First-principles data

Within HISS, hexagonal InSnSb(11-20) in P63mc, #186 (4.2 Å film) is found to have an electron work function of 4.40 eV.

Within r2SCAN, a (100) thin film of Li5CuO4 (about 10 Å thick (on the ordered crystal's own axes), with Na for the outermost Li) is found to have a calculated E_g^dir of 1.420 eV.

The point defect F_O (site 1 of 3) in monoclinic Ca2AlTaO6 in P21/c, #14 (1 in 24) was studied in r2SCAN, where its total spin magnetic moment of the cell equals 1 Bohr magnetons and its largest atomic spin magnetic moment equals 0.395 Bohr magnetons.

Within OFR2, a two-dimensional structure of monoclinic Nb2WMo2S10 in Cm, #8 (2 layers) is found to have a density of states N(E) averaged over approximately E_F ± 0.2 eV of 0.357 states/eV per atom.

rhombohedral Fe4Co3(0001) in R-3m, #166 (17.0 Å film) was studied in HSEsol, where its net spin moment equals 2.53 μB per atom.

Within r2SCAN+D3(BJ), orthorhombic In2AlNP2(010) in Imm2, #44 (3.9 Å film) is found to have a surface energy per unit area of 0.83 J/m2.

tetragonal In3Sn(100) in I4/mmm, #139 (4.7 Å film) was studied in PBEsol, where its electron work function equals 4.21 eV.

Within r2SCAN+rVV10, orthorhombic TaTiRu6 in Pmm2, #25 (remark: doubtful: it includes the strain energy of another functional's geometry) is found to have a heat of formation of -0.18 eV atom⁻¹.